Simulation summary

- elemental silicon, Hfᵢ defect, charge 0, spin 1, about C3v symmetry, nucleus: Si with 4 Si at 2.35 to 2.36 Å, 5.95 Å from the atom with the most spin, mean of 6 alike: PBEsol on HSE06 geometries (remark: the ground state is unsure; sensitive to the k-mesh; the isotropic part lacks core polarization) ²⁹Si isotropic hyperfine coupling constant -7.81 MHz, anisotropic part b of the silicon-29 hyperfine interaction (where A∥ = a + 2b) -0.48 MHz
- β-Si3N4 (space group P63/m), P on N's site, charge -1, spin 1/2, on the N site with 3 Si at a mean 1.74 Å, about C1 symmetry, nucleus: Si with 4 N at 1.72 to 1.80 Å and 1 Si at 2.45 Å, 2.45 Å from the atom with the most spin: DD-PBE0 on HSE06 geometries (remark: this charge is never the stable one; the isotropic part lacks core polarization) ²⁹Si isotropic hyperfine coupling constant -35.6 MHz, anisotropic part b of the silicon-29 hyperfine interaction (where A∥ = a + 2b) -17.4 MHz
- 4H-SiC (space group P63mc), B on C's site next to a vacancy of C, 4H polytype, charge 0, spin 1/2, on the quasi-cubic site of C and the quasi-cubic site of C, about C1 symmetry, nucleus: Si with 3 C at 1.86 to 1.92 Å, 3.01 Å from the atom with the most spin: HSE06 hybrid DFT (remark: rough, as it's sensitive to the k-mesh; the isotropic part lacks core polarization) ²⁹Si isotropic hyperfine coupling constant -47.3 MHz, anisotropic part b of the silicon-29 hyperfine interaction (where A∥ = a + 2b) -9.76 MHz